Computed values

cubic InRh₇ [Fm3̄m] by r²SCAN => mean atomic volume 14.3 Å^3/atom
trigonal As₂LaO₆Rb₃ [P3̄m1] by r²SCAN => mean atomic volume 20.0 Å^3/atom
monoclinic GaIn₅Mg₆ [C2/m] by r²SCAN => mean atomic volume 22.6 Å^3/atom
tetragonal La₂PdRh₄Sn₃ [P4̄m2] by r²SCAN => mean atomic volume 21.0 Å^3/atom
Y6Ni2Al [Immm] by r²SCAN => mean atomic volume 25.1 Å^3/atom
tetragonal Br₂LaO₂Pr [P4mm] by r2SCAN+rVV10 => mean atomic volume 20.9 Å^3/atom
triclinic BaP₁₅ [P1̄] by r2SCAN+rVV10 => mean atomic volume 22.1 Å^3/atom
cubic Ni₃Si [Fm3̄m] by r²SCAN => mean atomic volume 10.5 Å^3/atom
In2Rh3O8 [C2/m] by r²SCAN => mean atomic volume 11.9 Å^3/atom
tetragonal BiCdFSr [P4/nmm] by r2SCAN+rVV10 => mean atomic volume 24.1 Å^3/atom
tetragonal MnMoNbO₆ [P4₂nm] by r2SCAN+U => mean atomic volume 11.6 Å^3/atom
Rb3Ba2UO6 [C2/m] by r2SCAN+U => mean atomic volume 20.5 Å^3/atom
FrTiCl3 [C2/m] by r2SCAN+U+rVV10 => mean atomic volume 28.8 Å^3/atom
hexagonal N₄Na₆W [P6₃mc] by r²SCAN => mean atomic volume 14.7 Å^3/atom
orthorhombic Ga₅In₇ [Pmm2] by r²SCAN => mean atomic volume 22.9 Å^3/atom
triclinic C₃I₁₀Pr₇ [P1̄] by r2SCAN+rVV10 => mean atomic volume 33.8 Å^3/atom